Calculated properties

gaseous CoClBr (name: bromochlorocobalt) was studied in binary-encounter-Bethe (BEB) theory on Hartree-Fock orbitals with an ωB97M-V threshold (remark: not checked against measurements), where its electron-impact ionization rate constant (Maxwellian EEDF, Te = 2 eV) equals 1.9e-16 m³/s.